formula  symmetry  functional  result  experimental value
Cs6FeMo2O10  #1  r²SCAN  magnetization M 0.00 μB per atom  -
V2Fe3IrBe2  #224  r²SCAN  maximum local magnetic moment 0.59 μ_B; magnetization 0.12 T; abs(P(EF)) 87 %  -
TiBeBC  #164  r2SCAN+rVV10  mean atomic volume 8.3 A^3/atom  -
Cs2MgPb4  Cmc21  GGA-PBE  ΔHf -0.17 eV per atom  -
kyawthuite (BiSbO4)  C2/c  HSE06  theoretical band gap 4.33 eV  -
Y4BiO4I  #123  r2SCAN+rVV10  ρ 6.43 g/cm³; cohesive energy (E_coh) 6.34 eV per atom; electronic density of states at the Fermi level N(EF) 0.18 per eV per atom  -
HfVF8  #65  HSE06  theoretical minimum direct band gap 4.13 eV  -
sodium hexachlorotitanate(IV) (Na2TiCl6)  #163  r2SCAN+U  theoretical minimum direct band gap 2.57 eV  -
Na2CdGeSe4  I-4  HSEsol  theoretical band gap 2.52 eV  -
AgTe2  #113  r²SCAN  ΔHf 0.02 eV per atom  -
BaGeOS2  #19  HSE06  theoretical minimum direct band gap 4.41 eV  -
zinc manganese oxide (ZnMn2O4)  #74  GGA-PBE  ρ 5.26 g/cm³; energy relative to competing phases 77 meV/atom; cohesive energy (E_coh) 4.59 eV per atom; electronic density of states at the Fermi level N(EF) 0.02 per eV per atom  ZnMn2O4 (hetaerolite, I41/amd): density 5.23 g/cm³ (calculated from X-ray cell)
Tl3TaS4  #217  r2SCAN with spin-orbit coupling  spin splitting at the top of the valence band with the r2SCAN meta-GGA 5 meV; valence-band-edge Rashba constant calculated with r²SCAN 0.20 eV Å; fraction of the valence-band-edge spin texture along a single axis (r2SCAN) 100 %; spin-orbit split-off energy ΔSO of the conduction band in r2SCAN 0.604 eV; r2SCAN spin splitting at the conduction band minimum 0.000 meV  -
Ba3In2O5Cl2  #139  r2SCANh  ΔHf -2.53 eV per atom  -
barium titanium trisulfide (BaTiS3)  #221  r2SCAN+rVV10  ΔHf -1.93 eV per atom  -
GdTh2Si6  #191  r²SCAN  ρ 7.24 g/cm³; energy relative to competing phases 20 meV/atom; cohesive energy (E_coh) 5.48 eV per atom; electronic density of states at the Fermi level N(EF) 0.45 per eV per atom  -
Ni2O(CN2)  #187  r2SCAN+rVV10  maximum local magnetic moment 1.48 μ_B; magnetization 0.00 T; energetic preference for ferromagnetism over the lowest-lying alternative ordering -155 meV per magnetic atom  -
KFeTe2  #15  r²SCAN  ρ 4.25 g/cm³; energy relative to competing phases -19 meV/atom; cohesive energy (E_coh) 3.14 eV per atom  -
PaO2F  #63  HSE06  theoretical band gap 4.69 eV  -
LaPtAuSn  #216  GGA-PBE  mean atomic volume 22.9 A^3/atom  -
RbOsCl6  #129  r2SCAN+rVV10  ΔHf -1.15 eV per atom  -
NaInF4  I41/amd  r²SCAN  magnetization M 0.00 μB per atom  -
YbFeGe  #12  r²SCAN  magnetization M 0.00 μB per atom  -
KMnO2  #8  r2SCAN+U+rVV10  magnetization M 0.00 μB per atom  -
Ca3SbCl3  Pm-3m  HSE06  theoretical band gap 2.68 eV  -
Sc3GeB  Cmmm  r²SCAN  mean atomic volume 17.6 A^3/atom  -
K2AgCoF6  #2  r2SCAN+U  magnetization M 0.00 μB per atom  -
D019 Ti3In  -  GGA-PBE  ΔHf -0.14 eV per atom  -
AlB2-type MgB2  P6/mmm  GGA-PBE  ΔHf -0.13 eV per atom  formation enthalpy -13.3 kcal/mol (298 K)
LaPd2BiSb  #129  r²SCAN  ρ 9.47 g/cm³; energy relative to competing phases 20 meV/atom; cohesive energy (E_coh) 4.25 eV per atom; electronic density of states at the Fermi level N(EF) 0.49 per eV per atom  -
HfCo2Si2  #139  r²SCAN  bulk modulus 207 GPa  -
anhydrite (anhydrous calcium sulfate)  #63  r²SCAN  magnetization M 0.00 μB per atom  -